First-principles data

HSE06 on r2SCAN geometries predicts that an In atom (bonded to 5 O at 2.00 to 2.31 Å) in amorphous In-Ga-Zn-O (In:Ga:Zn = 1:3:6) (quenched sample no. 8, free of defects) (remark: such values missed their lab check, which had only other elements; a learned potential made the glass) has a ¹¹⁵In quadrupole coupling C_Q (eQV_zz/h) of -403 MHz.

HSE06 on r2SCAN geometries gives an In atom (bonded to 6 O; 3.28 Å from the defect) at interstitial H (charge +1; as a hydroxyl; nearest metals Zn at 2.3 Å, Zn at 2.3 Å, In at 2.5 Å, In at 2.6 Å and In at 2.7 Å) in amorphous indium-zinc oxide (5:1 In:Zn) (remark: such values missed their lab check, which had only other elements; a learned potential made the glass) a ¹¹⁵In quadrupole coupling C_Q (eQV_zz/h) of -156 MHz.

r2SCAN predicts that an In atom (bonded to 5 O at 2.05 to 2.28 Å) in amorphous In-Ga-Zn-O (In:Ga:Zn = 10:1:1) (quenched sample no. 5, free of defects) (remark: such values missed their lab check, which had only other elements; a learned potential made the glass) has a ¹¹⁵In quadrupole coupling C_Q (eQV_zz/h) of 159 MHz and an asymmetry parameter η of the electric field gradient tensor of 0.36.

LAK on r2SCAN geometries predicts that an In atom (bonded to 4 O; to 5 O without the defect; 3.30 Å from the defect) at interstitial H (charge -1; as a hydroxyl; nearest metals Zn at 2.5 Å, Zn at 2.6 Å, In at 2.8 Å, Ga at 2.9 Å and Zn at 3.1 Å) in low-density a-InGaZnO4 (ρ = 5.24 g/cm³) (remark: such values missed their lab check, which had only other elements; a learned potential made the glass; the structure isn't a minimum in HSE06; metals trap two of the electrons, and in HSE06 such forms are almost never as stable as charge +1) has a ¹¹⁵In quadrupole coupling C_Q (eQV_zz/h) of 205 MHz.

r2SCAN gives an In atom (bonded to 6 O at 2.07 to 2.23 Å) (the higher in coupling of 2 such) in amorphous In-Ga-Zn oxide (In:Ga:Zn = 2:1:1) (defect-free, quenched sample 8) (remark: such values missed their lab check, which had only other elements; a learned potential made the glass; the sign means little, as η is near 1) a ¹¹⁵In quadrupole coupling C_Q (eQV_zz/h) of 132 MHz and an asymmetry parameter η of the electric field gradient tensor of 0.90.

r2SCAN predicts that an In atom (bonded to 5 O; to 6 O without the defect; 2.47 Å from the defect) at an O vacancy holding one H (charge +1; as H on metal; the missing O was bonded to 3 In and 1 Ga; nearest metals In at 2.1 Å, Ga at 2.2 Å, In at 2.2 Å, In at 2.5 Å and In at 3.4 Å) in amorphous In-Ga oxide (In:Ga = 3:1) (remark: such values missed their lab check, which had only other elements; a learned potential made the glass) has a ¹¹⁵In quadrupole coupling C_Q (eQV_zz/h) of -247 MHz and an asymmetry parameter η of the electric field gradient tensor of 0.74.

HSE06 on r2SCAN geometries gives an In atom (bonded to 5 O and 1 H; to 6 O without the defect; 2.09 Å from the defect) at an O vacancy holding one H (charge +1; as H on metal; the missing O was bonded to 2 In and 1 Ga; nearest metals Ga at 1.9 Å, In at 2.3 Å, In at 2.6 Å, In at 3.2 Å and In at 3.4 Å) in amorphous indium-gallium oxide (2:1 In:Ga) (remark: such values missed their lab check, which had only other elements; a learned potential made the glass) a ¹¹⁵In quadrupole coupling C_Q (eQV_zz/h) of 220 MHz.

r2SCAN gives an In atom (bonded to 6 O; 3.49 Å from the defect) at an O vacancy with one H 3.3 Å away (charge -1; as H on metal; the missing O was bonded to 3 In and 1 Zn; the metals nearest to the vacant site are In at 1.8 Å, In at 1.9 Å, In at 2.0 Å, In at 3.4 Å and In at 3.5 Å) in amorphous indium-zinc oxide (2:1 In:Zn) (remark: such values missed their lab check, which had only other elements; a learned potential made the glass; metals trap two of the electrons, and in HSE06 such forms are almost never as stable as charge +1) a ¹¹⁵In quadrupole coupling C_Q (eQV_zz/h) of 169 MHz and an asymmetry parameter η of the electric field gradient tensor of 0.64.

LAK on r2SCAN geometries predicts that an In atom (bonded to 6 O; 3.42 Å from the defect) at interstitial H (charge +1; as a hydroxyl; nearest metals Zn at 2.3 Å, In at 2.5 Å, In at 2.6 Å, In at 2.8 Å and In at 2.9 Å) in amorphous indium-zinc oxide (1:2 In:Zn) (remark: such values missed their lab check, which had only other elements; a learned potential made the glass) has a ¹¹⁵In quadrupole coupling C_Q (eQV_zz/h) of -141 MHz.

LAK on r2SCAN geometries gives an In atom (bonded to 5 O and 1 H; to 6 O without the defect; 2.08 Å from the defect) at an O vacancy holding one H (charge +1; as H on metal; the missing O was bonded to 4 In; nearest metals In at 2.1 Å, In at 2.2 Å, In at 2.3 Å, In at 2.8 Å and In at 3.8 Å) in amorphous In-Ga-Zn oxide (In:Ga:Zn = 4:1:1) (remark: such values missed their lab check, which had only other elements; a learned potential made the glass) a ¹¹⁵In quadrupole coupling C_Q (eQV_zz/h) of 247 MHz.

HSE06 on r2SCAN geometries predicts that an In atom (bonded to 6 O; to 7 O without the defect; 2.59 Å from the defect) at interstitial H (charge -1; as a hydroxyl; nearest metals In at 2.5 Å, In at 2.6 Å, In at 2.6 Å, Ga at 2.7 Å and Zn at 3.0 Å) in amorphous In-Ga-Zn oxide (In:Ga:Zn = 5:1:3) (remark: such values missed their lab check, which had only other elements; a learned potential made the glass; it may ionize in a larger cell; metals trap two of the electrons, and in HSE06 such forms are almost never as stable as charge +1) has a ¹¹⁵In quadrupole coupling C_Q (eQV_zz/h) of 174 MHz.

r2SCAN gives an In atom (bonded to 5 O; to 6 O without the defect; 3.96 Å from the defect) at interstitial H (charge -1; as a hydroxyl; nearest metals Ga at 2.6 Å, Ga at 2.7 Å, In at 2.7 Å, In at 2.8 Å and In at 3.2 Å) in amorphous In-Ga-Zn-O (In:Ga:Zn = 3:1:1) (remark: such values missed their lab check, which had only other elements; a learned potential made the glass; metals trap two of the electrons, and in HSE06 such forms are almost never as stable as charge +1) a ¹¹⁵In quadrupole coupling C_Q (eQV_zz/h) of -339 MHz and an asymmetry parameter η of the electric field gradient tensor of 0.44.

HSE06 on r2SCAN geometries gives an In atom (bonded to 5 O; to 6 O without the defect; 2.17 Å from the defect) at an O vacancy holding one H (charge -1; as H on metal; the missing O was bonded to 1 In and 3 Zn; nearest metals Zn at 1.5 Å, Zn at 1.9 Å, In at 2.2 Å, Zn at 2.7 Å and Zn at 2.9 Å) in amorphous In-Zn oxide (In:Zn = 1:3) (remark: such values missed their lab check, which had only other elements; a learned potential made the glass; it may ionize in a larger cell; metals trap two of the electrons, and in HSE06 such forms are almost never as stable as charge +1) a ¹¹⁵In quadrupole coupling C_Q (eQV_zz/h) of -279 MHz.

r2SCAN gives an In atom (bonded to 6 O at 2.12 to 2.25 Å) in amorphous In-Ga-Zn-O (In:Ga:Zn = 3:2:1) (quenched sample no. 4, free of defects) (remark: such values missed their lab check, which had only other elements; a learned potential made the glass) a ¹¹⁵In quadrupole coupling C_Q (eQV_zz/h) of -135 MHz and an asymmetry parameter η of the electric field gradient tensor of 0.36.

r2SCAN gives an In atom (bonded to 6 O; to 5 O without the defect; 2.86 Å from the defect) at an O vacancy holding two H (charge +2; as one H on metal and a hydroxyl; the missing O was bonded to 1 In and 2 Ga; nearest metals Ga at 1.8 Å, Ga at 1.9 Å, In at 2.3 Å, Ga at 3.1 Å and Ga at 3.3 Å) in amorphous indium-gallium oxide (1:5 In:Ga) (remark: such values missed their lab check, which had only other elements; a learned potential made the glass) a ¹¹⁵In quadrupole coupling C_Q (eQV_zz/h) of -185 MHz and an asymmetry parameter η of the electric field gradient tensor of 0.73.

LAK on r2SCAN geometries gives an In atom (bonded to 5 O; to 6 O without the defect; 2.64 Å from the defect) at an O vacancy holding one H (charge +1; as H on metal; the missing O was bonded to 3 In and 1 Ga; nearest metals Ga at 1.9 Å, In at 2.3 Å, In at 2.6 Å, In at 2.7 Å and Ga at 3.6 Å) in amorphous indium-gallium oxide (1:1 In:Ga) (remark: such values missed their lab check, which had only other elements; a learned potential made the glass) a ¹¹⁵In quadrupole coupling C_Q (eQV_zz/h) of 196 MHz.